1. ordered Mg$_{0.4}$Cd$_{0.6}$Se (I$\bar{4}$m2), (1110) surface plane, outermost layer Mg$_{2}$Cd$_{3}$Se$_{5}$, subsurface Mg$_{2}$Cd$_{3}$Se$_{5}$, from the bulk band edges: hybrid DFT (HSE06) electron affinity 4.22 eV